Simulation summary

Hartree-Fock run on Cd4SnGe3As8 (C2) (remark: doubtful: it includes the strain energy of another functional's geometry) finished: energy of mixing from CdSnAs2 and CdGeAs2 in the I-42d structure = 6.043 meV/atom